fluorinated anatase TiO2(001), with 4.7 terminal F per nm², etch step HBr(g) → Br (on 1 Ti) + H (on 1 O) (HBr splitting its H-Br bond, starting over Ti and O), 1.28 nm² surface cell
functional: ωB97M-V//r2SCAN+rVV10
remark: not checked against measurements; a higher saddle may lie on the way; the saddle covers only a later part of the step
activation barrier (from the adsorbed state): 0.38 eV
transition-state energy (relative to the separated reactants): 0.06 eV
overall barrier (largest rise from any state to a later one): 0.38 eV

the reaction CH3CHC* → CH2CHC* + H* on Ir(211)
functional: RPBE//rev-vdW-DF2
activation barrier from the adsorbed reactant: 0.78 eV

aluminium (Fm3̄m, No. 225), (111) coherent twin boundary, ε_⊥ = −3% (tension positive), energies as enthalpies at the resulting constant normal stress
functional: RPBE on r2SCAN geometries
remark: not checked against measurements
fault energy: 65.2 mJ/m²

H-terminated Si₀.₅Ge₀.₅(001)-(2×1), pseudomorphically strained to Si (−2.0%), reaction Si3H8(g) + H* → SiH3* + Si2H6(g) (exchange with a surface group; the molecule's Si atom gives one of its own H atoms to the leaving group, and takes the surface's) at a surface Si atom, 2.36 nm² surface cell
functional: transition-state theory on r2SCAN+rVV10
remark: not checked against measurements; a higher saddle may lie on the way; one random arrangement of the alloy
log10 of the rate constant of crossing the barrier in s⁻¹ (from the adsorbed state, 800 °C): 3.9
log10 of the rate constant of crossing the barrier in s⁻¹ (from the adsorbed state, 1000 °C): 5.3

one Y atom on free-standing monolayer h-BN with a four-atom hole (one N and its three neighbours), where it lands
functional: r2SCAN+rVV10
Bader charge of Y: 2.23 e
Hirshfeld moment of Y: 0.03 μB
net spin moment: 3 μB
shortest Y-N distance: 2.29 Å
shortest Y-B distance: 2.79 Å

conversion of adsorbed (CH₃)₂NNH₂ and adsorbed oxygen into adsorbed CH₃N(CH₂)NH₂ and adsorbed OH on Ru(0001)
functional: optB88-vdW//rev-vdW-DF2
remark: the same calculation in rev-vdW-DF2 missed its lab check
activation barrier from the separately adsorbed reactants: 1.48 eV

the reaction Ti(CH3)Cl3* → Ti(CH3)Cl2* + Cl* on Si-terminated C49-TiSi2(021) (axes a < c < b)
functional: r2SCAN+rVV10//rev-vdW-DF2
remark: the same calculation in rev-vdW-DF2 missed its lab check; DFT didn't follow the whole path
activation barrier from the adsorbed reactant: 0.14 eV
energy of the transition state relative to the gas-phase reactant: -0.34 eV

elemental silicon, hafnium at an interstitial site, total magnetic moment 3 μB for q = +1 and 2 μB for q = 0
functional: hybrid DFT (HSE06)
remark: the spin is unsure; such values missed their lab check
emission width at 0 K (electron capture at charge +1): 0.09 eV
emission width at 0 K (hole capture at charge 0): 0.10 eV

a free-standing (010) film of 6 cation layers cut from polar orthorhombic (Pca21) HfO2, polar axis c, with 2 × (O replaced by 2 F) on each face per 26 Å² cell
functional: r2SCAN+rVV10
remark: not checked against measurements
spacing between cation layers 1 and 2 (counted from the surface, mean of both faces): 2.542 Å
spacing between cation layers 2 and 3 (counted from the surface, mean of both faces): 2.645 Å
spacing between cation layers 3 and 4 (counted from the surface, mean of both faces): 2.374 Å

gas-phase ion-pair formation e⁻ + Sn(SiMe3)Cl3 → SnCl3⁻ + SiMe3⁺ + e⁻
functional: PBE0-D3(BJ)//ωB97X-D3(BJ)
remark: not checked against measurements
thermochemical threshold energy at 0 K: 5.30 eV

clean copper (111) versus OH-terminated amorphous SiO₂ (4.1 OH/nm²), initial uptake of tetraisopropoxohafnium after the inhibitor aniline (100 Pa; a full layer wherever it stays), P_prec = 10 Pa
functional: transition-state theory on rev-vdW-DF2//r2SCAN+rVV10 (no better than guessing on published processes)
remark: this method missed its lab check on sticking probabilities; first steps on ideal surfaces, not a film's selectivity; one patch of a glass that a learned potential made; the limits are for a further step that takes 1 s or no time; the slab has a lower form; this approach missed its lab check on selectivity; uptake on Cu(111) is rough
lower limit of log10 of the uptake rate on Cu(111) over that on SiO2 (150 °C): -2.8
lower limit of log10 of the uptake rate on Cu(111) over that on SiO2 (250 °C): -3.8
lower limit of log10 of the uptake rate on Cu(111) over that on SiO2 (350 °C): -4.3
upper limit of log10 of the uptake rate on Cu(111) over that on SiO2 (150 °C): 0.0
upper limit of log10 of the uptake rate on Cu(111) over that on SiO2 (250 °C): -0.7
upper limit of log10 of the uptake rate on Cu(111) over that on SiO2 (350 °C): -1.6

an isolated pair of neutral Pd and W atoms, lowest electronic state found, positive if the W end is positive
functional: scalar-relativistic r2SCAN
dipole moment (0.4 Å apart): 0.39 D
dipole moment (0.45 Å apart): 0.66 D
dipole moment (0.5 Å apart): 1.03 D
dipole moment (0.6 Å apart): 0.31 D
dipole moment (0.7 Å apart): -0.45 D
dipole moment (0.8 Å apart): 2.15 D

amorphous In-Ga-Zn-O (In:Ga:Zn = 1:1:2), O atom (neighbours Ga at 1.84 Å (which has 4 O), Zn at 2.01 Å (3 O), Zn at 2.10 Å (4 O), In at 2.21 Å (6 O); 3.74 Å from the defect) at an O vacancy (charge +2; the missing O was bonded to 3 In and 1 Zn; nearest metals In at 2.1 Å, In at 2.2 Å, Zn at 2.4 Å, In at 2.8 Å and Zn at 3.5 Å)
functional: DFT (r2SCAN)
remark: such values missed their lab check; a learned potential made the glass; includes a lasting rearrangement of the glass; the sign means little, as η is near 1
quadrupole coupling C_Q of ¹⁷O: 3.15 MHz
field-gradient asymmetry η: 0.96

tetragonal (P42/nmc) HfO2 with In on 12.5% of the cation sites and Ta on 12.5% of the cation sites, stress-free, one quasi-random Hf24In4Ta4O64 cell
functional: DFT (PBEsol)
remark: not checked against measurements; the tetragonal cell is distorted, and is tetragonal only on average
shortest edge of the pseudocubic cell: 5.058 Å
middle edge of the pseudocubic cell: 5.060 Å
longest edge of the pseudocubic cell: 5.232 Å

interstitial H near the SiO₂/Si(110) interface, on the a-SiO₂ side, 5.2 Å from interface 2, bonds: 1 O at charge +1, 1 Si at charge -1
functional: hybrid DFT (HSE06)
remark: one site in one model
net spin moment (charge state 0): 1 μB
intrinsic atomic orbital (IAO) charge of the H atom (charge state 0): 0.00 e
largest Hirshfeld spin of one atom, on H (charge state 0): 0.80 μB

β-Si₃N₄(0001) surface terminated with 6.0 OH nm⁻² and 6.0 NH nm⁻², HfCl4 adsorbed on a full inhibitor layer of (dimethylamino)trimethylsilane (bound by SiMe3(NMe2) + H* → SiC3H9* + C2H7N; 2.0 per nm²), less one molecule per cell,, 1.50 nm² supercell
functional: transition-state theory on r2SCAN+rVV10
remark: not checked against measurements; the slab has a lower form; with estimated vibrations
Arrhenius activation energy of molecular desorption (250 °C): 1.80 eV
log10 of the prefactor of molecular desorption in s⁻¹ (250 °C): 18.0
log10 of the rate constant of molecular desorption in s⁻¹ (150 °C): -3.4
log10 of the rate constant of molecular desorption in s⁻¹ (250 °C): 0.7
log10 of the rate constant of molecular desorption in s⁻¹ (350 °C): 3.5

the gas-phase dissociative ionization e⁻ + MeC≡CMe → CH3CCCH2 + H⁺ + 2 e⁻, parent molecule: 2-butyne
functional: CCSD(T)//ωB97X-D3(BJ)
thermochemical threshold energy at 0 K: 17.46 eV

a 5-atom Ru cluster on a free monolayer of MoS2, with one top S in 16 missing, lowest form found, unreacted with the surface
functional: r2SCAN+rVV10
remark: this method missed its lab check
energy per atom relative to the bulk metal: 2.23 eV
binding energy per atom against free atoms (positive if bound): 4.44 eV

the gas-phase dissociation BBr3(PMe3)⁺ → BBr2(PMe3) + Br⁺
functional: ωB97M-V//ωB97X-D3(BJ)
remark: not checked against measurements
dissociation energy at 0 K: 6.79 eV

gaseous Ta(NH2)5, name: pentaamidotantalum
functional: ωB97M-V//ωB97X-D3(BJ)
remark: not checked against measurements
vertical ionization energy: 8.50 eV
adiabatic ionization energy: 7.64 eV
adiabatic electron affinity: 0.05 eV
anion vertical detachment energy: 0.55 eV

amorphous SiO2 with 4.1 OH per nm², reaction [C5H9O2]* + Ru(EtCp)2 → EtCp* + [C5H9O2]Ru(EtCp) (Ru(EtCp)2 = bis(ethylcyclopentadienyl)ruthenium) at a full inhibitor layer of pivalic acid (bound by tBuCOOH + OH* → C5H9O2* + H2O; 2.8 per nm²), 1.45 nm² cell, gas at 10 Pa
functional: transition-state theory on optB88-vdW//r2SCAN+rVV10
remark: not checked against measurements; from a constrained structure, not a true saddle; one patch of a glass that a learned potential made; the slab has a lower form; with estimated vibrations
log10 of the rate constant of the reaction from the adsorbed state in s⁻¹ (250 °C): -32.3

non-crystalline Al₂O₃ with 7.2 surface OH groups per square nanometer, reaction [C6H5S]* + MoCl5 → Cl* + [C6H5S]MoCl4 at a full inhibitor layer of benzenethiol (bound by PhSH + OH* → C6H5S* + H2O; 2.7 per nm²), less one molecule per cell,, 1.11 nm² supercell, gas pressure 10 Pa
functional: transition-state theory on HSE06-D3(BJ)//r2SCAN+rVV10
remark: not checked against measurements; one patch of a glass that a learned potential made; the slab has a lower form; with estimated vibrations
log10 of the rate constant of desorption of the gaseous product in s⁻¹ (400 °C): 13.0

polar orthorhombic (Pca21) ZrO₂ with Mg on 3.12% of the cation sites and compensating vacancies on 1.56% of the O sites, (111) film, +3% biaxial strain, Zr₃₁MgO₆₃ SQS cell, homogeneous polarization switching via the tetragonal phase
functional: HSE06 on r2SCAN+rVV10 geometries
remark: not checked against measurements; the polar phase is strongly distorted; the tetragonal structure is distorted; the reversed state isn't stable
barrier to reach the tetragonal phase: 10.7 meV per formula unit

the gas-phase reaction GeMe3(OiPr) → GeMe3 + OiPr
functional: a collision-limit estimate on r2SCAN-D4//PBE0-D3(BJ)
remark: not checked against measurements
log10 of an upper bound on the high-pressure rate constant in s⁻¹ (200 °C): -21.6
log10 of an upper bound on the high-pressure rate constant in s⁻¹ (300 °C): -14.4
log10 of an upper bound on the high-pressure rate constant in s⁻¹ (400 °C): -9.4

indium monoantimonide (F4̄3m, No. 216), tensile axis ∥ [100], all other σ_ij = 0
functional: DFT (r2SCAN)
distance between the In-Sb neighbours that the load stretches most (at 12.5% tensile strain): 2.899 Å
distance between the In-Sb neighbours that the load stretches most (at 15% tensile strain): 2.916 Å
distance between the In-Sb neighbours that the load stretches most (at 17.5% tensile strain): 2.934 Å
distance between the In-Sb neighbours that the load stretches most (at 20% tensile strain): 2.952 Å
distance between the In-Sb neighbours that the load stretches most (at 22.5% tensile strain): 2.972 Å
distance between the In-Sb neighbours that the load stretches most (at 25% tensile strain): 2.989 Å

substitutional fluorine impurity (F_O) in amorphous In-Ga-Zn-O of composition In:Ga:Zn = 3:2:1, where the host O had one 1.97 Å bond to Ga and three bonds to In of 2.12, 2.19 and 2.22 Å
functional: HISS
remark: a learned potential made the glass; not checked against measurements; one site in one model
transition level below conduction band (+1/-1): -1.25 eV

native oxide of tungsten, modeled as amorphous WO₃ with 4.1 OH per nm², reaction C2H3O2* + H2O → AcOH + OH* at a full inhibitor layer of acetic acid (bound by AcOH + OH* → C2H3O2* + H2O; 3.4 per nm²), 1.46 nm² supercell, gas pressure 10 Pa
functional: transition-state theory on rev-vdW-DF2//r2SCAN+rVV10
remark: r2SCAN+rVV10 missed its lab check on layers' densities and losses; a higher saddle may lie on the way; one patch of a glass that a learned potential made; other bonds change too; the loss may only thin the layer
log10 of the net rate per site in s⁻¹, ignoring competing reactions (150 °C): -11.4
log10 of the net rate per site in s⁻¹, ignoring competing reactions (250 °C): -9.1
log10 of the net rate per site in s⁻¹, ignoring competing reactions (350 °C): -7.6
log10 of the net rate per site in s⁻¹, ignoring competing reactions (450 °C): -6.4

non-crystalline InGaZnO₄ formed by cooling at 270 kelvin per picosecond, Zn atom (bonded to 4 O; 3.87 Å from the defect) at an O vacancy (charge 0; the missing O was bonded to 1 In, 2 Ga and 1 Zn; nearest metals In at 1.2 Å, Ga at 1.7 Å, Ga at 2.3 Å, Zn at 2.6 Å and In at 3.6 Å)
functional: DFT (r2SCAN)
remark: not checked against measurements; a learned potential made the glass; with the core hole its sign may differ
initial-state Zn 1s binding-energy shift (relative to its element's mean in the defect-free film): -0.03 eV
initial-state Zn 1s binding-energy shift (relative to the same atom without the defect): 0.11 eV

amorphous In-Ga-Zn oxide (In:Ga:Zn = 10:1:1), O atom (bonded to 2 Ga and 1 Zn; 3.12 Å from the defect) at an O vacancy (charge +2; the missing O was bonded to 2 In, 1 Ga and 1 Zn; nearest metals Zn at 1.9 Å, In at 2.3 Å, In at 2.5 Å, Ga at 2.5 Å and Ga at 3.6 Å)
functional: DFT (r2SCAN)
remark: not checked against measurements; a learned potential made the glass; without the cell's charged background, about 0.2 eV higher per unit of positive charge; with the core hole its sign may differ
initial-state O 1s binding-energy shift (relative to its element's mean in the defect-free film): 0.61 eV
initial-state O 1s binding-energy shift (relative to the same atom without the defect): 0.18 eV

clean Rh(111), surface Rh atom (bonded to 9 Rh, and to C of the adsorbate; 0.1 Å above the adsorbate-free surface's top heavy atom; one of 5 alike) beside the adsorbed product of the step W(CO)5* → W(CO)4* + CO* (earlier: W(CO)6 dissociates at its bond to CO), surface coverage 1.01 nm⁻²
functional: r2SCAN on r2SCAN+rVV10 geometries
remark: the product may have lower forms
Bader charge of Rh (ground state): 0.06 e
Bader charge of Rh (with the core hole, counting its charge): -0.07 e
range of the initial-state Rh 3d5/2 shifts over the like atoms (highest less lowest): 0.15 eV

gas-phase reaction Cu(nacnac)(OH2) → Cu(nacnac) + H2O, nacnac: N,N'-dimethyl-2,4-pentanediiminato
functional: CCSD(T)//PBE0-D3(BJ)
bond dissociation enthalpy at 298 K: 25.7 kJ/mol

dissociation of (SiF₃)₂O into SiF₃OSiF₂ and F in the gas phase, parent molecule: hexafluorodisiloxane
functional: B2GP-PLYP-D3(BJ)//ωB97X-D3(BJ)
remark: not checked against measurements
bond dissociation energy at 0 K: 6.96 eV